DFT results

Q: What does r2SCAN meta-GGA give for AlGaN₂(10-10) contacted by V₃Ge?
A: The interfacial energy is 1.81 J/m2.

Task: estimate the r2SCAN meta-GGA result for O-terminated diamond(001) contacted by RhBi₂.
Answer: interfacial energy -1.09 J/m2

Q: What does r2SCAN meta-GGA give for TaAl3 on 6H-SiC(0001)?
A: The interfacial energy is 1.68 J/m2.

Task: estimate the r2SCAN meta-GGA result for ZrCr2 on AlSb(110).
Answer: interfacial energy 0.45 J/m2

Task: estimate the r2SCAN meta-GGA result for Hf5Ga3 on 6H-SiC(000-1).
Answer: interfacial energy 1.39 J/m2

Task: estimate the r2SCAN meta-GGA result for c-BN(001) contacted by Pt.
Answer: interfacial energy 3.53 J/m2

Task: estimate the r2SCAN meta-GGA result for Si(111) contacted by Ta₅Si₃, with segregated Ga.
Answer: interfacial energy 1.29 J/m2

Q: What does r2SCAN meta-GGA give for Si(111) contacted by Sc₅Si₃, with segregated Ca?
A: The interfacial energy is 0.47 J/m2.